First-principles data

According to DFT (PBEsol), In4PAsSb2 (P3m1) has a compression modulus of 50 GPa.